DFT results

DFT (r2SCAN) predicts that Be1 N2 Sr2 (space group C2/m) has an average volume per atom of 17.0 Å³ per atom.
r2SCAN+rVV10 gives MoGa2 (space group Cmcm) an average volume per atom of 15.0 Å³ per atom.
DFT (r2SCAN) predicts that Cd1 F8 K6 (space group Fm3̄m) has an average volume per atom of 19.5 Å³ per atom.
DFT (r2SCAN) predicts that Nb1 O8 V3 (space group Cm) has an average volume per atom of 12.1 Å³ per atom.
DFT (r2SCAN) gives Chevrel-phase PbMo₆Se₈ an average volume per atom of 21.6 Å³ per atom.
r2SCAN+rVV10 gives In1 Sb1 Te3 (space group R3m) an average volume per atom of 32.1 Å³ per atom.
hybrid DFT (HSE06) gives Fe1 Li2 O4 Ti1 (space group Cm) an average volume per atom of 9.2 Å³ per atom.
DFT (r2SCAN) predicts that As1 Li1 O4 Sr1 (space group Pna2₁) has an average volume per atom of 14.0 Å³ per atom.